{"formula": "green phase BaEr₂CuO₅", "xc": "r²SCAN", "effective mass of electrons [mₑ]": 13.00}
{"formula": "ilmenite-type MnSnO₃", "xc": "r2SCAN+U", "density-of-states mass of conduction electrons [mₑ]": 0.29, "Nc at 300 K [per cm³]": 3.9e+18, "energy difference from the first conduction band to the next with the same spin [eV]": 3.29, "hole effective mass [mₑ]": 3.8, "valence band DOS mass [mₑ]": 6.1, "NV (300 K) [per cm³]": 3.7e+20}
{"formula": "triclinic SrCu(SO₄)₂", "sg": "P1̄, No. 2", "xc": "r²SCAN", "dE_g/dP [meV/GPa]": -49.6, "computed volume deformation potential of the band gap aV [eV]": 2.74, "computed derivative of the smallest direct gap with respect to ln V [eV]": 2.73, "logarithmic volume derivative of the magnetic moment": 0.05, "B [GPa]": 55.3}
{"formula": "cubic MgCuAgAu", "sg": "F4̄3m, No. 216", "xc": "r²SCAN", "DOS at EF [per eV per atom]": 0.28}